Calculated properties

1. Al₄PtGdGe₂ [C2/m, no. 12]: DFT (r2SCAN) net magnetic moment 0.9 μB/atom
2. Hg₂PdRb₂Cl₈ [C2/m, no. 12], neutral Hg-on-Rb antisite defect, periodic cell with 26 atoms: optB88-vdW (remark: doubtful: the moment doesn't fit the electron count, so bands are partly filled on this k-mesh) net spin moment of the cell 0.515 μB, largest spin moment on one atom 0.265 μB
3. Ti3AlO [Cmcm], (110) surface, 11.6 Å film: DFT (r2SCAN) mean distance to the nearest neighbour 2.173 Å, distance between the film's outermost nuclei 10.41 Å, shortest distance between two atoms 1.939 Å
4. VTi₇Si₈ [Pmmm, no. 47], Mn dopant on a Ti site (site 5 of 5), 1/14 substitution: vdW-DF-cx density of states within about 0.4 eV of the Fermi level 0.658 states/eV per atom, spin polarisation near the Fermi level 0.52 %, net spin moment of the cell 2.863 μB, largest spin moment on one atom 2.399 μB
5. Zr₃O₂, (10-11)-oriented slab, with a thickness of about 12 Å: DFT (PBEsol) lattice constant a 5.542 Å, lattice constant b 11.01 Å, mean distance to the nearest neighbour 2.184 Å, height between the outermost atoms 10.35 Å
6. wurtzite CdO [P63mc], (10-10) surface, 12.6 Å film: HISS calculated smallest direct gap 1.942 eV; vs experiment: bulk CdO (Fm-3m): smallest direct gap 2.2 eV
7. CuAu₄ [C2/m, no. 12], neutral Au-on-Cu antisite defect, supercell of 30 atoms, under gold-rich conditions: r²SCAN+SOC formation energy 0.1 eV
8. K6ZnCdH10 [I-42m]: DFT (PBEsol) mean electronic relative permittivity 3.159, long-wavelength refractive index (mean over directions) 1.777, birefringence (extraordinary less ordinary index) 0.022
9. Cu₇Ni [P2/m, no. 10], neutral Cu monovacancy (site 3 of 5), supercell of 32 atoms, under nickel-rich conditions: SevenNet-0 (machine-learned potential) formation energy 1.0 eV
10. In₃P₂O₈ [I-43d, no. 220], Si dopant on a P site, 1/8 substitution: DFT (r2SCAN) substitution energy 0.5 eV
11. NiLaGe₃ [I4mm, no. 107]: TM density of states within about 0.4 eV of the Fermi level 0.278 states/eV per atom
12. FeMnBaP₂, (100)-oriented slab, with a thickness of about 8 Å: DFT (PBEsol) density of states within about 0.2 eV of the Fermi level 0.725 states/eV per atom, spin polarisation near the Fermi level -47.65 %, largest spin moment on one atom 2.585 μB
13. Al₂Au₅Mg [Cmmm, no. 65]: DFT (PBEsol) (remark: doubtful: it relaxed to a cell whose proportions differ from the given one's by over 8%) density of states within about 0.4 eV of the Fermi level 0.238 states/eV per atom, energy of mixing from Mg3Al and Au3Al in the I4/mmm structure -161.2 meV/atom
14. Fe₂VNb(110) slab [P4/mmm, no. 123], 7.9 Å thick: DFT (PBEsol) (remark: doubtful) net magnetic moment 0.2 μB/atom
15. AlSc₄YN₆ [Pmmm, no. 47], In dopant on a Sc site (site 1 of 2), 1/8 substitution: DFT (r2SCAN) substitution energy 4.5 eV
16. In₂TlRbI₃Cl [Pm, no. 6]: PET-MAD-S 1.6 (machine-learned potential) elastic Debye temperature 88.34 K